Relaxed structures from a DFT study of these cases:
- Si on Ga's site with added H near the interface of pseudomorphic Al0.25Ga0.75N on GaN(0001)
- Si on Ga's site near the interface of pseudomorphic Al0.25Ga0.75N on GaN(0001)

They can include metastable forms and reference structures, such as a clean host or a free molecule. Learned potentials proposed many of the starting structures, and made any amorphous part.

A periodic cell (Al20Ga139HN160Si, charge +2), relaxed in r2SCAN:
321
Lattice="12.7344 0 0 0 11.0283 0 0 0 25.7721" pbc="T T T"
N 0 1.839 0.717
N 3.185 1.837 0.671
N 6.368 1.839 0.717
N 9.553 1.837 0.672
N 1.591 4.594 0.721
N 4.778 4.594 0.718
N 7.959 4.594 0.715
N 11.145 4.594 0.717
N 0.001 7.351 0.672
N 3.184 7.353 0.719
N 6.368 7.352 0.673
N 9.553 7.354 0.717
N 1.595 10.107 0.719
N 4.775 10.108 0.717
N 7.963 10.107 0.717
N 11.141 10.108 0.717
Ga 1.597 0.923 1.328
Ga 4.771 0.922 1.333
Ga 7.966 0.921 1.332
Ga 11.139 0.921 1.335
Ga -0.001 3.675 1.345
Ga 3.185 3.669 1.332
Ga 6.369 3.676 1.342
Ga 9.552 3.67 1.332
Ga 1.587 6.436 1.335
Ga 4.781 6.435 1.333
Ga 7.956 6.435 1.33
Ga 11.149 6.435 1.333
Ga 3.186 9.189 1.341
Ga 6.369 9.185 1.332
Ga 9.552 9.19 1.346
Ga 12.733 9.183 1.328
N 1.595 0.921 3.294
N 4.774 0.92 3.3
N 7.964 0.919 3.296
N 11.145 0.917 3.303
N 0.001 3.672 3.307
N 3.185 3.67 3.298
N 6.37 3.676 3.301
N 9.554 3.674 3.296
N 1.592 6.435 3.305
N 4.778 6.434 3.301
N 7.961 6.434 3.293
N 11.149 6.433 3.3
N 0 9.186 3.294
N 3.188 9.189 3.304
N 6.37 9.19 3.297
N 9.555 9.19 3.307
Ga 0.003 1.834 3.924
Ga 3.184 1.835 3.925
Ga 6.372 1.838 3.918
Ga 9.553 1.839 3.924
Ga 1.594 4.591 3.916
Ga 4.777 4.591 3.916
Ga 7.963 4.595 3.919
Ga 11.144 4.594 3.922
Ga 0 7.354 3.925
Ga 3.187 7.353 3.921
Ga 6.374 7.352 3.918
Ga 9.554 7.35 3.921
Ga 1.591 10.11 3.897
Ga 4.78 10.11 3.918
Ga 7.963 10.11 3.921
Ga 11.147 10.107 3.925
N 0.011 1.828 5.901
N 3.178 1.828 5.901
N 6.372 1.838 5.883
N 9.556 1.838 5.887
N 1.594 4.59 5.883
N 4.774 4.589 5.884
N 7.963 4.595 5.884
N 11.15 4.595 5.89
N 0.004 7.363 5.903
N 3.186 7.361 5.907
N 6.376 7.353 5.882
N 9.557 7.35 5.886
N 1.592 10.11 5.864
N 4.774 10.108 5.896
N 7.965 10.108 5.889
N 11.158 10.104 5.902
Ga 1.593 0.899 6.501
Ga 4.785 0.923 6.506
Ga 7.963 0.919 6.51
Ga 11.141 0.919 6.51
Ga 0.002 3.671 6.509
Ga 3.183 3.671 6.505
Ga 6.373 3.676 6.507
Ga 9.554 3.677 6.511
Ga 1.588 6.422 6.493
Ga 4.792 6.427 6.482
Ga 7.967 6.431 6.508
Ga 11.144 6.432 6.51
Ga 0.02 9.199 6.504
Ga 3.173 9.21 6.481
Ga 6.374 9.189 6.505
Ga 9.556 9.187 6.511
N 1.597 0.759 8.525
N 4.781 0.923 8.467
N 7.962 0.92 8.471
N 11.145 0.915 8.471
N 0.014 3.647 8.477
N 3.172 3.647 8.472
N 6.366 3.684 8.473
N 9.557 3.683 8.473
N 1.599 6.422 8.465
N 4.784 6.437 8.456
N 7.965 6.44 8.472
N 11.167 6.448 8.477
N 6.351 9.193 8.472
N 9.579 9.191 8.477
N 0.145 9.261 8.531
N 3.061 9.271 8.515
Ga 3.202 7.347 8.974
Ga 3.197 1.815 9.11
Ga 6.378 1.845 9.102
Ga 9.55 1.843 9.105
Ga 12.725 1.812 9.111
Ga 1.593 4.578 9.102
Ga 4.768 4.584 9.091
Ga 7.964 4.6 9.104
Ga 11.151 4.591 9.106
Ga 0.021 7.345 9.105
Ga 6.378 7.356 9.095
Ga 9.558 7.351 9.107
Si 1.598 10.11 9.104
Ga 4.782 10.134 9.103
Ga 7.966 10.113 9.103
Ga 11.156 10.124 9.115
H 2.15 7.826 10.762
N 1.605 10.102 10.904
N 3.074 7.432 10.999
N 3.185 1.828 11.055
N 9.552 1.839 11.057
N 12.728 1.815 11.058
N 6.372 1.851 11.058
N 1.583 4.551 11.061
N 4.746 4.608 11.053
N 7.955 4.605 11.06
N 11.14 4.595 11.062
N 0.021 7.34 11.064
N 6.334 7.361 11.052
N 9.543 7.352 11.062
N 4.806 10.139 11.053
N 7.962 10.113 11.059
N 11.153 10.103 11.062
Ga 1.588 0.932 11.691
Ga 4.795 0.948 11.716
Ga 7.963 0.925 11.708
Ga 11.128 0.914 11.714
Ga 12.707 3.645 11.703
Ga 3.179 3.656 11.718
Ga 6.371 3.683 11.696
Ga 9.543 3.676 11.708
Ga 4.828 6.392 11.732
Ga 7.954 6.436 11.709
Ga 11.122 6.429 11.711
Ga 6.384 9.199 11.714
Ga 9.549 9.19 11.7
Ga 12.724 9.185 11.703
Ga 3.241 9.311 11.73
Ga 1.482 6.29 11.805
N 1.62 0.924 13.637
N 6.356 3.686 13.635
N 12.729 3.67 13.64
N 4.782 6.463 13.648
N 0.01 9.157 13.644
N 3.175 9.206 13.63
N 9.549 9.191 13.637
N 4.744 0.941 13.662
N 7.985 0.941 13.66
N 11.107 0.935 13.661
N 3.176 3.636 13.664
N 9.544 3.644 13.661
N 1.55 6.435 13.697
N 7.915 6.456 13.658
N 11.169 6.453 13.66
N 6.362 9.16 13.661
Al 3.181 1.831 14.276
Ga 6.368 1.846 14.294
Al 9.545 1.841 14.277
Ga 12.727 1.831 14.291
Ga 1.583 4.566 14.323
Ga 4.766 4.589 14.298
Ga 7.953 4.599 14.291
Ga 11.135 4.594 14.295
Ga 3.171 7.363 14.296
Al 6.364 7.362 14.279
Ga 9.542 7.355 14.292
Al 12.717 7.358 14.289
Ga 1.581 10.116 14.306
Ga 4.784 10.121 14.304
Ga 7.96 10.115 14.293
Ga 11.137 10.111 14.29
N 3.177 1.836 16.16
N 9.547 1.839 16.163
N 6.362 1.877 16.238
N 12.733 1.871 16.235
N 4.799 4.582 16.238
N 7.923 4.579 16.237
N 11.17 4.578 16.239
N 3.176 7.394 16.232
N 6.357 7.353 16.16
N 9.545 7.388 16.237
N 12.728 7.356 16.167
N 1.619 10.092 16.241
N 4.739 10.093 16.241
N 7.986 10.093 16.238
N 11.11 10.09 16.235
N 1.556 4.574 16.254
Al 9.547 9.191 16.849
Ga 1.594 0.925 16.862
Ga 4.765 0.926 16.858
Ga 7.962 0.925 16.855
Ga 11.131 0.922 16.854
Ga 3.181 3.665 16.863
Al 6.364 3.679 16.85
Ga 9.545 3.669 16.855
Al 12.725 3.673 16.856
Ga 1.578 6.439 16.859
Ga 4.776 6.44 16.858
Ga 7.946 6.437 16.855
Ga 11.141 6.437 16.858
Al 3.18 9.193 16.856
Ga 6.365 9.184 16.857
Ga 12.728 9.185 16.863
N 6.362 3.678 18.735
N 12.729 3.675 18.738
N 3.18 9.191 18.737
N 9.548 9.191 18.733
N 1.622 0.938 18.807
N 4.739 0.939 18.804
N 7.988 0.939 18.803
N 11.107 0.938 18.803
N 3.181 3.637 18.807
N 9.546 3.639 18.803
N 1.556 6.453 18.805
N 4.803 6.454 18.804
N 7.921 6.453 18.803
N 11.172 6.453 18.805
N 6.364 9.153 18.804
N 12.731 9.153 18.807
Al 3.181 1.838 19.419
Ga 6.364 1.846 19.417
Al 9.547 1.839 19.414
Ga 12.73 1.844 19.42
Ga 1.582 4.591 19.418
Ga 4.779 4.593 19.419
Ga 7.949 4.593 19.417
Ga 11.144 4.592 19.418
Ga 3.18 7.36 19.421
Al 6.364 7.353 19.415
Ga 9.547 7.36 19.417
Al 12.73 7.352 19.417
Ga 1.595 10.106 19.421
Ga 4.767 10.107 19.419
Ga 7.962 10.107 19.416
Ga 11.132 10.107 19.418
N 3.182 1.838 21.303
N 9.549 1.838 21.299
N 6.365 7.352 21.3
N 12.732 7.352 21.302
N 6.365 1.876 21.37
N 12.732 1.875 21.372
N 1.557 4.576 21.37
N 4.806 4.577 21.371
N 7.924 4.577 21.37
N 11.173 4.576 21.371
N 3.181 7.39 21.372
N 9.549 7.39 21.37
N 1.623 10.09 21.373
N 4.741 10.09 21.371
N 7.99 10.091 21.369
N 11.108 10.09 21.371
Ga 1.596 0.923 21.979
Ga 4.768 0.923 21.977
Ga 7.964 0.923 21.976
Ga 11.133 0.923 21.977
Ga 3.181 3.669 21.978
Al 6.365 3.676 21.977
Ga 9.549 3.668 21.976
Al 12.732 3.676 21.978
Ga 1.583 6.437 21.978
Ga 4.78 6.437 21.978
Ga 7.95 6.437 21.977
Ga 11.147 6.437 21.977
Al 3.182 9.19 21.979
Ga 6.366 9.183 21.977
Al 9.549 9.19 21.977
Ga 12.732 9.182 21.978
N 1.626 0.939 23.935
N 4.74 0.939 23.933
N 7.993 0.939 23.933
N 11.107 0.939 23.933
N 3.183 3.636 23.934
N 9.55 3.636 23.933
N -0.001 3.676 23.871
N 6.366 3.676 23.87
N 1.557 6.452 23.934
N 4.809 6.453 23.934
N 7.924 6.453 23.933
N 11.177 6.453 23.933
N -0.001 9.15 23.934
N 3.183 9.19 23.872
N 6.367 9.15 23.933
N 9.55 9.19 23.869
Al 3.184 1.838 24.541
Ga 6.367 1.842 24.532
Al 9.551 1.838 24.542
Ga 12.733 1.842 24.532
Ga 1.587 4.593 24.534
Ga 4.779 4.593 24.532
Ga 7.955 4.593 24.531
Ga 11.146 4.593 24.532
Al 0 7.351 24.542
Ga 3.183 7.356 24.533
Al 6.367 7.352 24.542
Ga 9.551 7.356 24.532
Ga 1.595 10.107 24.532
Ga 4.772 10.107 24.532
Ga 7.963 10.107 24.532
Ga 11.138 10.107 24.532

A periodic cell (Al20Ga139HN160Si, charge +2), relaxed in r2SCAN:
321
Lattice="12.7344 0 0 0 11.0283 0 0 0 25.7721" pbc="T T T"
N 0.001 1.835 0.718
N 3.189 1.834 0.67
N 6.371 1.835 0.718
N 9.556 1.832 0.676
N 1.593 4.586 0.718
N 4.781 4.589 0.717
N 7.962 4.589 0.718
N 11.148 4.587 0.719
N 0.004 7.345 0.674
N 3.189 7.346 0.713
N 6.371 7.348 0.672
N 9.554 7.351 0.719
N 1.599 10.104 0.72
N 4.781 10.105 0.715
N 7.966 10.103 0.72
N 11.145 10.104 0.722
Ga 1.601 0.923 1.322
Ga 4.775 0.918 1.331
Ga 7.967 0.917 1.332
Ga 11.142 0.917 1.335
Ga 0.003 3.67 1.345
Ga 3.189 3.665 1.331
Ga 6.371 3.672 1.343
Ga 9.554 3.665 1.333
Ga 1.595 6.428 1.326
Ga 4.785 6.43 1.331
Ga 7.957 6.431 1.33
Ga 11.149 6.428 1.328
Ga 0.004 9.178 1.326
Ga 3.194 9.182 1.331
Ga 6.373 9.18 1.331
Ga 9.555 9.185 1.345
N 1.599 0.923 3.289
N 4.778 0.915 3.299
N 7.965 0.915 3.299
N 11.147 0.911 3.309
N 0.004 3.665 3.31
N 3.19 3.665 3.298
N 6.371 3.672 3.303
N 9.555 3.667 3.3
N 1.602 6.423 3.294
N 4.782 6.428 3.298
N 7.962 6.429 3.296
N 11.146 6.424 3.295
N 0.009 9.178 3.301
N 3.201 9.179 3.291
N 6.374 9.183 3.298
N 9.558 9.185 3.312
Ga 0.007 1.828 3.925
Ga 3.19 1.833 3.925
Ga 6.372 1.835 3.919
Ga 9.552 1.833 3.925
Ga 1.599 4.584 3.919
Ga 4.78 4.59 3.921
Ga 7.963 4.591 3.919
Ga 11.146 4.586 3.922
Ga 0.008 7.329 3.9
Ga 3.192 7.346 3.918
Ga 6.373 7.345 3.922
Ga 9.554 7.343 3.92
Ga 1.615 10.11 3.871
Ga 4.785 10.105 3.916
Ga 7.962 10.107 3.92
Ga 11.15 10.101 3.917
N 1.631 10.111 5.834
N 0.01 1.815 5.912
N 3.182 1.825 5.901
N 6.371 1.836 5.886
N 9.557 1.829 5.895
N 1.596 4.58 5.886
N 4.774 4.59 5.888
N 7.962 4.592 5.884
N 11.151 4.588 5.891
N 0.013 7.324 5.875
N 6.37 7.345 5.886
N 9.556 7.348 5.891
N 3.187 7.355 5.898
N 4.781 10.105 5.892
N 7.966 10.106 5.891
N 11.176 10.084 5.918
Ga 0.072 9.159 6.374
Ga 1.604 0.893 6.497
Ga 4.786 0.918 6.511
Ga 7.957 0.917 6.513
Ga 11.14 0.906 6.504
Ga 0.006 3.665 6.515
Ga 3.188 3.667 6.512
Ga 6.369 3.676 6.513
Ga 9.552 3.678 6.505
Ga 1.606 6.41 6.506
Ga 4.781 6.426 6.511
Ga 7.96 6.427 6.513
Ga 11.143 6.426 6.506
Ga 3.195 9.192 6.491
Ga 6.37 9.18 6.502
Ga 9.554 9.182 6.501
N 0.336 9.193 8.422
N 1.599 0.754 8.523
N 4.777 0.919 8.472
N 7.951 0.921 8.48
N 11.12 0.925 8.485
N 0.008 3.636 8.482
N 3.17 3.65 8.473
N 6.36 3.686 8.475
N 9.549 3.71 8.468
N 1.594 6.422 8.469
N 4.755 6.441 8.473
N 7.952 6.442 8.475
N 11.153 6.459 8.472
N 6.317 9.177 8.465
N 9.485 9.179 8.479
N 3.106 9.259 8.522
H 12.326 9.884 8.479
Ga 3.203 1.829 9.121
Ga 12.731 1.81 9.139
Ga 6.359 1.855 9.118
Ga 9.502 1.91 9.118
Ga 1.594 4.577 9.118
Ga 4.763 4.593 9.114
Ga 7.945 4.612 9.117
Ga 11.152 4.596 9.115
Ga 0.018 7.31 9.121
Ga 3.173 7.337 9.122
Ga 6.354 7.342 9.118
Ga 9.539 7.334 9.133
Si 1.706 10.123 9.117
Ga 4.779 10.132 9.128
Ga 7.856 10.113 9.119
Ga 10.676 10.329 9.322
N 1.597 10.112 10.89
N 12.729 7.364 11.048
N 3.18 1.837 11.058
N 6.362 1.839 11.068
N 9.545 1.845 11.063
N 12.731 1.828 11.074
N 1.589 4.599 11.065
N 4.765 4.597 11.064
N 7.955 4.599 11.067
N 11.14 4.6 11.064
N 9.544 7.35 11.077
N 3.177 7.351 11.062
N 6.36 7.354 11.065
N 4.773 10.116 11.068
N 7.946 10.113 11.069
N 11.104 10.129 11.123
Ga 1.597 0.932 11.701
Ga 4.776 0.927 11.725
Ga 7.949 0.927 11.727
Ga -0.001 3.685 11.709
Ga 3.181 3.68 11.719
Ga 6.361 3.68 11.708
Ga 9.543 3.689 11.724
Ga 1.589 6.432 11.719
Ga 4.774 6.43 11.719
Ga 7.944 6.429 11.725
Ga 11.136 6.434 11.722
Ga 3.196 9.181 11.691
Ga 6.355 9.184 11.729
Ga 12.729 9.189 11.678
Ga 11.132 0.966 11.768
Ga 9.501 9.162 11.763
N 1.619 0.926 13.641
N 6.361 3.679 13.645
N 12.731 3.676 13.643
N 0.001 9.168 13.622
N 3.166 9.198 13.618
N 4.74 0.939 13.668
N 7.986 0.939 13.673
N 11.106 0.946 13.69
N 3.176 3.64 13.666
N 9.546 3.645 13.67
N 1.554 6.454 13.661
N 4.798 6.454 13.666
N 7.921 6.453 13.672
N 11.17 6.456 13.666
N 6.358 9.156 13.673
N 9.538 9.189 13.674
Ga 0.003 1.843 14.302
Al 3.18 1.838 14.278
Ga 6.361 1.844 14.301
Al 9.539 1.847 14.297
Ga 1.587 4.597 14.297
Ga 4.77 4.596 14.298
Ga 7.951 4.596 14.302
Ga 11.14 4.597 14.3
Ga 9.543 7.344 14.312
Ga 3.177 7.355 14.291
Al 6.36 7.352 14.287
Al 12.731 7.359 14.272
Ga 1.586 10.111 14.297
Ga 4.765 10.112 14.294
Ga 7.944 10.116 14.314
Ga 11.139 10.111 14.298
N 3.176 1.837 16.163
N 9.546 1.84 16.177
N 0.001 1.874 16.243
N 6.362 1.875 16.246
N 1.557 4.581 16.241
N 4.801 4.578 16.244
N 7.924 4.578 16.247
N 11.171 4.579 16.244
N 3.179 7.392 16.236
N 6.363 7.353 16.172
N 12.73 7.36 16.158
N 1.617 10.092 16.236
N 4.736 10.091 16.239
N 11.111 10.091 16.24
N 9.547 7.386 16.251
N 7.983 10.094 16.253
Ga 1.596 0.923 16.861
Ga 4.763 0.923 16.857
Ga 7.959 0.926 16.866
Ga 11.133 0.924 16.859
Ga 3.179 3.669 16.856
Al 6.362 3.677 16.855
Ga 9.547 3.672 16.863
Al 12.732 3.678 16.854
Ga 1.581 6.441 16.854
Ga 4.776 6.438 16.857
Ga 7.947 6.436 16.863
Ga 11.149 6.439 16.859
Al 3.179 9.191 16.853
Ga 6.359 9.182 16.861
Al 9.547 9.191 16.855
Ga 12.731 9.184 16.862
N 6.364 3.676 18.74
N 12.732 3.675 18.739
N 3.18 9.19 18.737
N 9.549 9.191 18.74
N 1.623 0.936 18.808
N 4.739 0.937 18.806
N 7.989 0.939 18.813
N 11.108 0.937 18.808
N 3.181 3.637 18.806
N 9.549 3.639 18.811
N 1.556 6.453 18.804
N 4.804 6.452 18.807
N 7.924 6.452 18.811
N 11.175 6.452 18.808
N 6.363 9.152 18.809
N 12.733 9.152 18.808
Al 3.182 1.837 19.416
Ga 6.364 1.845 19.419
Al 9.55 1.838 19.418
Ga 12.733 1.844 19.419
Ga 1.584 4.592 19.416
Ga 4.779 4.591 19.417
Ga 7.951 4.591 19.421
Ga 11.147 4.592 19.42
Al -0.001 7.352 19.418
Ga 3.181 7.359 19.418
Al 6.364 7.352 19.417
Ga 9.55 7.359 19.419
Ga 1.596 10.105 19.421
Ga 4.766 10.105 19.419
Ga 7.963 10.105 19.419
Ga 11.135 10.105 19.42
N 3.183 1.836 21.303
N 9.551 1.836 21.305
N 0 7.351 21.304
N 6.367 7.35 21.303
N 0 1.874 21.373
N 6.367 1.874 21.374
N 1.559 4.574 21.371
N 4.808 4.574 21.372
N 7.926 4.574 21.375
N 11.176 4.575 21.374
N 3.183 7.388 21.372
N 9.551 7.388 21.374
N 1.624 10.088 21.374
N 4.742 10.088 21.373
N 7.992 10.088 21.374
N 11.11 10.088 21.374
Ga 1.598 0.921 21.977
Ga 4.769 0.921 21.976
Ga 7.966 0.921 21.977
Ga 11.136 0.921 21.978
Al 0 3.674 21.977
Ga 3.184 3.667 21.975
Al 6.367 3.674 21.978
Ga 9.551 3.666 21.978
Ga 1.585 6.434 21.976
Ga 4.782 6.435 21.975
Ga 7.953 6.435 21.977
Ga 11.149 6.435 21.978
Ga 0 9.18 21.978
Al 3.184 9.188 21.978
Ga 6.367 9.181 21.976
Al 9.551 9.188 21.978
N 1.628 0.936 23.936
N 4.743 0.936 23.933
N 7.996 0.936 23.936
N 11.11 0.935 23.936
N 3.185 3.633 23.933
N 9.553 3.632 23.936
N 0.002 3.672 23.871
N 6.369 3.673 23.872
N 1.559 6.449 23.935
N 4.813 6.449 23.933
N 7.926 6.45 23.935
N 11.179 6.449 23.936
N 0.002 9.146 23.937
N 6.37 9.147 23.934
N 3.186 9.187 23.872
N 9.553 9.187 23.873
Ga 0.001 1.839 24.53
Al 3.187 1.835 24.539
Ga 6.37 1.839 24.531
Al 9.553 1.834 24.543
Ga 1.59 4.588 24.531
Ga 4.781 4.59 24.53
Ga 7.957 4.589 24.531
Ga 11.148 4.589 24.531
Al 0.002 7.347 24.541
Al 6.37 7.349 24.54
Ga 3.187 7.351 24.527
Ga 9.553 7.353 24.531
Ga 1.598 10.104 24.53
Ga 4.776 10.104 24.528
Ga 7.965 10.104 24.532
Ga 11.141 10.104 24.532

A periodic cell (Al20Ga139HN160Si, charge +2), relaxed in r2SCAN:
321
Lattice="12.7344 0 0 0 11.0283 0 0 0 25.7721" pbc="T T T"
N 3.182 1.841 0.672
N 6.363 1.841 0.717
N 9.548 1.839 0.67
N 12.731 1.842 0.715
N 1.588 4.596 0.72
N 4.773 4.596 0.718
N 7.953 4.596 0.714
N 11.142 4.596 0.717
N 3.18 7.354 0.718
N 6.362 7.354 0.672
N 9.548 7.356 0.717
N 12.732 7.353 0.673
N 1.591 10.11 0.719
N 4.771 10.111 0.717
N 7.956 10.11 0.716
N 11.137 10.111 0.716
Ga 1.594 0.927 1.328
Ga 4.767 0.923 1.335
Ga 7.96 0.923 1.331
Ga 11.134 0.925 1.332
Ga 3.181 3.672 1.335
Ga 6.364 3.678 1.344
Ga 9.546 3.672 1.329
Ga 12.731 3.677 1.344
Ga 1.583 6.438 1.335
Ga 4.776 6.438 1.334
Ga 7.949 6.437 1.329
Ga 11.144 6.438 1.333
Ga 3.183 9.191 1.34
Ga 6.363 9.187 1.333
Ga 9.546 9.193 1.342
Ga 12.729 9.186 1.329
N 1.589 0.926 3.292
N 4.766 0.921 3.303
N 7.955 0.923 3.294
N 11.137 0.925 3.298
N 3.179 3.675 3.302
N 6.36 3.679 3.303
N 9.544 3.678 3.292
N 12.731 3.676 3.305
N 1.584 6.439 3.305
N 4.768 6.437 3.301
N 7.948 6.437 3.292
N 11.14 6.438 3.299
N 3.181 9.191 3.301
N 6.359 9.191 3.299
N 9.544 9.196 3.302
N 12.727 9.191 3.295
Ga 3.177 1.839 3.928
Ga 6.363 1.841 3.92
Ga 9.543 1.843 3.92
Ga 12.732 1.839 3.921
Ga 1.588 4.597 3.92
Ga 4.77 4.598 3.923
Ga 7.954 4.599 3.918
Ga 11.136 4.595 3.914
Ga 3.179 7.356 3.924
Ga 6.361 7.354 3.924
Ga 9.54 7.356 3.911
Ga 12.727 7.358 3.924
Ga 1.589 10.114 3.894
Ga 4.769 10.111 3.924
Ga 7.951 10.114 3.92
Ga 11.135 10.115 3.916
N 0.004 1.834 5.898
N 3.17 1.834 5.904
N 6.359 1.842 5.884
N 9.542 1.844 5.883
N 1.587 4.599 5.889
N 4.765 4.599 5.891
N 7.952 4.599 5.882
N 11.14 4.593 5.88
N 3.172 7.365 5.905
N 6.355 7.355 5.888
N 9.536 7.358 5.874
N 12.726 7.37 5.907
N 1.591 10.117 5.859
N 4.758 10.107 5.901
N 7.949 10.112 5.887
N 11.138 10.116 5.891
Ga 1.586 0.904 6.5
Ga 4.776 0.922 6.508
Ga 7.952 0.923 6.509
Ga 11.129 0.931 6.503
Ga 3.178 3.677 6.51
Ga 6.362 3.68 6.51
Ga 9.542 3.682 6.507
Ga 12.73 3.677 6.506
Ga 1.584 6.432 6.502
Ga 4.768 6.437 6.511
Ga 7.949 6.436 6.506
Ga 11.118 6.431 6.48
Ga 0.006 9.223 6.474
Ga 3.16 9.203 6.501
Ga 6.359 9.191 6.509
Ga 9.541 9.192 6.503
N 11.124 6.443 8.441
N 1.586 0.765 8.524
N 4.772 0.916 8.469
N 7.953 0.924 8.47
N 11.133 0.936 8.463
N 0.01 3.655 8.478
N 3.165 3.653 8.477
N 6.357 3.685 8.475
N 9.55 3.691 8.468
N 1.562 6.439 8.483
N 7.947 6.442 8.468
N 4.741 6.452 8.481
N 6.336 9.194 8.473
N 9.564 9.196 8.471
N 0.117 9.3 8.492
N 3.036 9.262 8.534
Ga 12.69 7.391 8.974
Ga 3.19 1.814 9.102
Ga 6.366 1.843 9.105
Ga 12.719 1.821 9.112
Ga 9.537 1.855 9.1
Ga 1.587 4.59 9.096
Ga 4.764 4.594 9.104
Ga 7.955 4.605 9.103
Ga 11.145 4.596 9.095
Ga 3.148 7.349 9.103
Ga 6.358 7.356 9.099
Ga 9.536 7.356 9.101
Si 1.58 10.114 9.099
Ga 4.762 10.125 9.113
Ga 7.948 10.117 9.102
Ga 11.13 10.149 9.1
N 12.596 7.503 10.94
N 1.577 10.102 10.898
N 3.193 1.796 11.047
H 0.868 7.377 11.008
N 11.104 10.162 11.047
N 0 1.83 11.06
N 6.364 1.832 11.061
N 9.54 1.86 11.052
N 1.62 4.532 11.063
N 4.775 4.59 11.065
N 7.965 4.605 11.06
N 11.161 4.601 11.055
N 3.186 7.333 11.072
N 6.386 7.357 11.052
N 9.569 7.354 11.058
N 4.766 10.091 11.061
N 7.948 10.114 11.057
Ga 1.592 0.925 11.689
Ga 4.792 0.899 11.713
Ga 7.96 0.924 11.707
Ga 11.114 0.955 11.713
Ga 3.236 3.597 11.713
Ga 6.383 3.67 11.697
Ga 9.549 3.686 11.707
Ga 12.728 3.661 11.711
Ga 4.847 6.424 11.712
Ga 7.974 6.436 11.708
Ga 11.129 6.413 11.716
Ga 3.18 9.188 11.691
Ga 6.372 9.188 11.71
Ga 9.535 9.197 11.694
Ga 12.673 9.306 11.698
Ga 1.951 6.16 11.904
N 1.627 0.92 13.636
N 0.008 3.668 13.645
N 6.374 3.675 13.638
N 0.013 9.162 13.626
N 3.174 9.191 13.621
N 9.556 9.19 13.633
N 4.751 0.93 13.66
N 7.995 0.937 13.66
N 11.113 0.939 13.661
N 3.191 3.628 13.664
N 9.56 3.645 13.66
N 1.593 6.424 13.713
N 4.814 6.449 13.662
N 7.94 6.452 13.66
N 11.195 6.452 13.65
N 6.369 9.152 13.661
Ga 0.001 1.825 14.291
Al 3.192 1.821 14.277
Ga 6.375 1.837 14.292
Al 9.551 1.842 14.278
Ga 1.594 4.54 14.346
Ga 4.788 4.587 14.3
Ga 7.966 4.595 14.292
Ga 11.148 4.591 14.297
Al 0.007 7.357 14.265
Ga 3.223 7.373 14.329
Al 6.383 7.352 14.281
Ga 9.559 7.355 14.289
Ga 1.596 10.109 14.3
Ga 4.783 10.108 14.29
Ga 7.963 10.111 14.29
Ga 11.137 10.113 14.29
N 0.013 7.354 16.148
N 3.185 1.832 16.161
N 9.556 1.838 16.164
N 0.007 1.869 16.236
N 6.37 1.871 16.238
N 4.81 4.575 16.242
N 7.933 4.576 16.238
N 11.182 4.577 16.239
N 6.374 7.349 16.165
N 9.561 7.386 16.233
N 1.627 10.088 16.237
N 4.746 10.087 16.234
N 7.995 10.089 16.236
N 11.119 10.088 16.232
N 1.567 4.568 16.266
N 3.194 7.39 16.254
Al 9.555 9.188 16.847
Ga 1.602 0.921 16.861
Ga 4.774 0.919 16.855
Ga 7.97 0.921 16.855
Ga 11.138 0.92 16.855
Ga 3.196 3.658 16.869
Al 6.374 3.673 16.851
Ga 9.554 3.668 16.856
Al 12.733 3.668 16.862
Ga 1.59 6.437 16.862
Ga 4.796 6.432 16.866
Ga 7.961 6.435 16.855
Ga 11.158 6.437 16.853
Ga 0.004 9.181 16.857
Al 3.189 9.194 16.861
Ga 6.373 9.181 16.855
N 0.001 3.672 18.741
N 6.37 3.675 18.735
N 3.186 9.191 18.741
N 9.554 9.189 18.732
N 1.627 0.936 18.806
N 4.745 0.936 18.803
N 7.995 0.937 18.803
N 11.113 0.936 18.802
N 3.188 3.634 18.811
N 9.554 3.638 18.804
N 1.562 6.451 18.805
N 4.812 6.45 18.809
N 7.931 6.452 18.803
N 11.182 6.452 18.801
N 0.003 9.15 18.803
N 6.37 9.151 18.803
Ga 0.001 1.841 19.422
Al 3.187 1.834 19.419
Ga 6.37 1.844 19.417
Al 9.553 1.837 19.414
Ga 1.589 4.589 19.42
Ga 4.787 4.589 19.422
Ga 7.956 4.591 19.417
Ga 11.15 4.592 19.419
Al 0.003 7.351 19.418
Ga 3.188 7.358 19.421
Al 6.372 7.352 19.416
Ga 9.555 7.359 19.416
Ga 1.599 10.104 19.422
Ga 4.774 10.105 19.42
Ga 7.968 10.105 19.416
Ga 11.138 10.104 19.417
N 3.185 1.837 21.303
N 9.552 1.838 21.299
N 0.002 7.352 21.302
N 6.369 7.352 21.301
N 0.001 1.875 21.372
N 6.368 1.875 21.369
N 1.56 4.576 21.371
N 4.809 4.576 21.373
N 7.927 4.576 21.37
N 11.176 4.577 21.371
N 3.185 7.39 21.372
N 9.553 7.39 21.369
N 1.625 10.09 21.373
N 4.744 10.09 21.372
N 7.993 10.09 21.369
N 11.111 10.089 21.369
Ga 1.599 0.922 21.98
Ga 4.771 0.923 21.978
Ga 7.966 0.923 21.976
Ga 11.136 0.922 21.977
Al 0.001 3.676 21.978
Ga 3.184 3.668 21.979
Al 6.368 3.675 21.978
Ga 9.552 3.668 21.977
Ga 1.586 6.436 21.979
Ga 4.784 6.437 21.978
Ga 7.954 6.437 21.977
Ga 11.15 6.437 21.978
Ga 0 9.182 21.979
Al 3.185 9.19 21.979
Ga 6.369 9.182 21.977
Al 9.551 9.19 21.976
N 1.626 0.94 23.935
N 4.74 0.94 23.933
N 7.992 0.94 23.932
N 11.106 0.94 23.932
N 3.182 3.637 23.934
N 9.55 3.637 23.932
N -0.001 3.677 23.87
N 6.366 3.676 23.87
N 1.556 6.453 23.934
N 4.809 6.454 23.934
N 7.923 6.454 23.933
N 11.176 6.454 23.933
N 3.183 9.191 23.871
N 6.366 9.151 23.933
N 9.549 9.191 23.869
N 12.733 9.151 23.934
Al 3.183 1.839 24.542
Ga 6.366 1.843 24.533
Al 9.549 1.839 24.541
Ga 12.732 1.843 24.531
Ga 1.587 4.594 24.534
Ga 4.778 4.594 24.533
Ga 7.954 4.594 24.531
Ga 11.145 4.594 24.532
Al -0.001 7.352 24.542
Ga 3.182 7.356 24.532
Al 6.365 7.353 24.541
Ga 9.549 7.357 24.532
Ga 1.594 10.108 24.533
Ga 4.771 10.108 24.532
Ga 7.961 10.108 24.531
Ga 11.137 10.108 24.531
